Simulation summary

clean Ru(0001), reaction HfCp(NMe2)3 → C11H22HfN3* + H* (by C-H scission; HfCp(NMe2)3 = (cyclopentadienyl)tris(dimethylamido)hafnium) at a full inhibitor layer of hexanethiol (bound by HexSH → C6H13S* + ½ H2; 5.7 per nm²), 1.57 nm² surface unit cell, gas-phase pressure of 10 Pa
functional: transition-state theory on r2SCAN+rVV10
remark: not checked against measurements; from a constrained structure, not a true saddle; the inhibitors move aside, over an unknown barrier; with estimated vibrations
Arrhenius activation energy at 250 °C, relative to the adsorbed state: 7.10 eV
base-10 logarithm of the Arrhenius A factor for reaction from the adsorbed precursor state in s⁻¹ at 250 °C: 8.4
log10 k_fwd (k_fwd in s⁻¹, adsorbed reactant) at 250 °C: -60.0
log10 of the reactive sticking coefficient at 250 °C: -75.7

Mo(110) with 8.0 O per nm² on its terrace, etch step *MoO + *O → MoO2(g) (the Mo is an adatom, and takes O from the terrace), 1.12 nm² cell
functional: r2SCAN+rVV10
Bader atomic charge of the reacting oxygen atom in the transition-state structure: -1.14 e

anosovite-type tritantalum pentanitride, Ta-site Zn (Zn_Ta), 8f Wyckoff site, 6 N neighbours, mean distance 2.09 Å
functional: r²SCAN
remark: this charge state isn't settled
local magnetic moment on the Zn atom in charge state 0, within its PAW sphere: 0.00 μB

gaseous SbCl2⁻, singlet, anion of: antimony dichloride
functional: ωB97X-D3(BJ)
remark: a ground state's spin is unsure
harmonic wave number ν̃ of vibration 1 of 3 in order of increasing energy: 108 cm⁻¹
harmonic wave number ν̃ of vibration 2 of 3 in order of increasing energy: 297 cm⁻¹
harmonic wave number ν̃ of vibration 3 of 3 in order of increasing energy: 322 cm⁻¹

adsorbed Cl atom on TiN(100) with mixed N–Ti termination
functional: detailed balance with unit sticking on RPBE//rev-vdW-DF2
remark: the same calculation in rev-vdW-DF2 missed its lab check on binding energies
log10(k_d/s⁻¹) for desorption at 200 °C: -24.0
log10(k_d/s⁻¹) for desorption at 300 °C: -17.4
log10(k_d/s⁻¹) for desorption at 400 °C: -12.7

reaction 3 IrCp(CO)2(g) + 5/2 SiH2Cl2(g) → Ir3Si(s) + 3 CpH(g) + 3/2 SiCl2(g) + 6 CO(g) + 2 HCl(g)
functional: r2SCAN+rVV10//rev-vdW-DF2
remark: this method missed its lab check, putting depositions too far uphill
ΔE_rxn (electronic): 6.38 eV
ΔG at 200 °C with each gas at 1 bar: 1.30 eV
ΔG at 300 °C with each gas at 1 bar: 0.31 eV
ΔG at 400 °C with each gas at 1 bar: -0.66 eV

Y2Si2O7 (amorphous), reaction Y-O + H2O → Y-OH + H-O of one molecule with one Y-O bond, at one 2.26 Å bond picked for a low product, with the attacked Y bonded to 8 O, and the leaving O to 1 Si and 2 Y at angles of 98° and 141° to the bond
functional: rev-vdW-DF2 on r2SCAN+rVV10 geometries
remark: barely checked against measurements; a learned potential made the glass; other bonds change too; probably about 0.2 eV too low, to judge by coupled cluster on molecules; the search is unsure in glasses with a metal; the attacked bond doesn't fully break; a higher saddle may lie on the way
transition-state energy relative to the gas-phase molecule and pristine glass: -0.75 eV
ΔE‡ relative to the molecule's lowest minimum beside the bond: 0.77 eV

gaseous RuCl3(OH), name: trichloro(hydroxo)ruthenium
functional: ωB97M-V//ωB97X-D3(BJ)
remark: not checked against measurements
IE_v: 9.76 eV
adiabatic ionization energy (AIE): 9.63 eV
vertical electron affinity (VEA): 2.74 eV
adiabatic electron affinity: 3.96 eV
vertical detachment energy of the anion: 4.66 eV

interstitial fluorine impurity at a Σ5 [001](210) symmetric tilt boundary in NiAl (CsCl structure), solute coverage 1.36 atoms/nm²
functional: PBEsol
remark: not checked against measurements
segregation energy from the same sort of site in bulk NiAl (negative if bound) at the most stable site: -2.04 eV

hafnium(IV) silicate (I4_1/amd), Si-site B (B_Si), ground-state structure at each charge state q
functional: DD-r2SCAN
remark: the supercell may bias an open shell's anisotropy; not checked against measurements
lowest principal elastic dipole moment at charge 0 (positive sign: defect expands the lattice): -13.7 eV
intermediate eigenvalue of the elastic dipole tensor in charge state 0 (positive for lattice expansion): -10.2 eV
highest principal component of the elastic dipole tensor, P_max (charge state 0, positive for expansion of the host): -2.7 eV

interstitial Cs in amorphous InGaZnO4, defect charge +1, ensemble average over cells
functional: r²SCAN
remark: not checked against measurements; a learned potential made the glass; a lower path may be missing
diffusion barrier for 10 Å of travel starting at the global-minimum site: 3.84 eV

isolated slab with 3 metal-atom layers built from bulk P21/c ZrO2 in the (001) orientation, nothing adsorbed on either face
functional: r2SCAN+rVV10
remark: not checked against measurements; it may have no barrier to the lower form; only metastable
interlayer spacing between cation layers 1 and 2 (numbered from the surface with the higher vacuum level): 2.662 Å
interlayer spacing between cation layers 2 and 3 (numbered from the surface with the higher vacuum level): 2.636 Å